Computed values

cubic MnSe2 (manganese diselenide) in Pa-3, cubic by RPBE => magnetic moment per atom 0.35 μ_B/atom [measured: MnSe2 (P-3m1): saturation moment per atom 1.3 μB (monolayer, film, approximate, MBE-grown on GaSe-seeded GaAs)]
trigonal Ba1 Mn1 O6 Sn1 Sr1 in P3m1, trigonal by PBEsol => magnetic moment per atom 0.30 μ_B/atom
rhombohedral Bi1 K1 O4 V1 in R-3, rhombohedral by PBE+U => magnetic moment per atom 0.00 μ_B/atom
CoAg in P3m1, -1% biaxial strain in the (0001) plane by optB88-vdW => magnetic moment per atom 0.81 μ_B/atom
Li2MnV3O8 in R3m by PBEsol => magnetic moment per atom 0.57 μ_B/atom
orthorhombic B2 Co1 Fe3 in Fmm2, orthorhombic, uniaxial [010] strain of +2.4%, laterally clamped by PBE => magnetic moment per atom 1.12 μ_B/atom
CrBr2 in C2/m by rVV10 (remark: not the ground state) => magnetic moment per atom 1.33 μ_B/atom
tetragonal Cu2CoSnS4 (copper cobalt tin sulphide) in I-42m, tetragonal by SCAN (remark: not the ground state) => magnetic moment per atom 0.36 μ_B/atom